r2SCAN+rVV10 predicts that I-42d CuInTe2(110) on P3221 SiO2(01-11) has an ideal work of separation (W<sub>sep</sub>) of 0.07 J/m², a shortest interatomic distance across the interface of 1.99 Å and an interfacial dipole of -0.82 eV.